First-principles data

Calculations on tetragonal Ba$_{2}$SrCaTi$_{4}$O$_{12}$ in I4/mmm (-3% biaxial strain in the (110) plane) with rigid-ion Morse (force field) yield a total energy per atom referenced to zero strain of 25.91 meV/atom and a ⟨σ$_{∥}$⟩ (tension positive) of -11.79 GPa.

Calculations on spinel CdIn$_{2}$O$_{4}$ (-3% biaxial strain in the (110) plane) with GGA-PBE yield a total energy per atom referenced to zero strain of 16.36 meV/atom and a ⟨σ$_{∥}$⟩ (tension positive) of -5.990 GPa.

With GGA-PBEsol, we obtain for orthorhombic LiTiWO$_{5}$ (lithium titanium tungsten oxide) in Amm2 (+1.5% uniaxial strain along [001]) a total energy per atom referenced to zero strain of 0.792 meV/atom and a tension-positive uniaxial stress of 1.849 GPa.

With PBE+D3(BJ), we obtain for WMoS2Se2 in P-3m1 (+1% uniaxial strain along [1-100], other dimensions held) a total energy per atom referenced to zero strain of 1.121 meV/atom and a tension-positive uniaxial stress of 2.095 GPa.

Calculations on rhombohedral ordered SnS$_{1.25}$Se$_{0.75}$ in R3m (+1.6% biaxial strain in the (0001) plane, other dimensions held) with LDA yield a total energy per atom referenced to zero strain of 3.822 meV/atom and a ⟨σ$_{∥}$⟩ (tension positive) of 1.632 GPa.

Calculations on monoclinic ordered Ga$_{0.75}$Al$_{0.25}$P in Cm (+1% biaxial strain in the (010) plane) with SevenNet-0 (machine-learned potential) yield a total energy per atom referenced to zero strain of 1.572 meV/atom and a ⟨σ$_{∥}$⟩ (tension positive) of 1.217 GPa.

Calculations on tetragonal HgInAlTe$_{4}$ (mercury indium aluminum telluride) in I$\bar{4}$ (+2.4% uniaxial strain along [110], other dimensions held) with MACE-MPA-0 (machine-learned potential) yield a total energy per atom referenced to zero strain of 2.802 meV/atom and a tension-positive uniaxial stress of 1.016 GPa.

Calculations on tetragonal Na$_{2}$CaNI in P4/mmm (+3% uniaxial strain along [100], other dimensions held) with PET-OMat-S (machine-learned potential) yield a total energy per atom referenced to zero strain of 3.048 meV/atom and a tension-positive uniaxial stress of 1.332 GPa.

With PET-OMat-S (machine-learned potential), we obtain for orthorhombic Mn-Fe-Pd-Ni compound Mn$_{3}$FePd$_{3}$Ni in Imm2 (+3% uniaxial strain along [100], other dimensions held) (remark: not the ground state) a total energy per atom referenced to zero strain of 6.227 meV/atom and a tension-positive uniaxial stress of 4.605 GPa.

With LDA, we obtain for tetragonal ordered Mg$_{0.5}$Zn$_{0.5}$Cl$_{2}$ in P$\bar{4}$m2 (+1% uniaxial strain along [110]) a total energy per atom referenced to zero strain of 0.079 meV/atom and a tension-positive uniaxial stress of 0.115 GPa.

Calculations on cubic Y$_{2}$Mn$_{2}$O$_{7}$ (yttrium manganese oxide) in Fd$\bar{3}$m (-0.75% biaxial strain in the (001) plane) with SevenNet-l3i5 (machine-learned potential) yield a total energy per atom referenced to zero strain of 1.334 meV/atom and a ⟨σ$_{∥}$⟩ (tension positive) of -2.483 GPa.

Calculations on Sn2GeSeTe2 in P-3m1 (-1.5% biaxial strain in the (10-10) plane) with PET-MAD-S 1.6 (machine-learned potential) yield a total energy per atom referenced to zero strain of 2.713 meV/atom and a ⟨σ$_{∥}$⟩ (tension positive) of -1.047 GPa.

With LDA, we obtain for trigonal ScInAlN$_{3}$ (scandium indium aluminum nitride) in P3m1 (-1.5% uniaxial strain along [1-100]) a total energy per atom referenced to zero strain of 2.792 meV/atom and a tension-positive uniaxial stress of -5.585 GPa.

With MACE-MPA-0 (machine-learned potential), we obtain for LaLuTaNbO8 in P2 (-1% biaxial strain in the (010) plane) a total energy per atom referenced to zero strain of 2.345 meV/atom and a ⟨σ$_{∥}$⟩ (tension positive) of -2.862 GPa.

With rigid-ion Morse (force field), we obtain for monoclinic Sc$_{2}$Ti$_{2}$O$_{7}$ (scandium titanium oxide) in C2/m (+1.5% uniaxial strain along [100], other dimensions held) a total energy per atom referenced to zero strain of 1.874 meV/atom and a tension-positive uniaxial stress of 2.954 GPa.

Calculations on TiSiO4 in F-43m (+1.5% biaxial strain in the (001) plane) with GGA-PBE yield a total energy per atom referenced to zero strain of 2.364 meV/atom and a ⟨σ$_{∥}$⟩ (tension positive) of 1.267 GPa.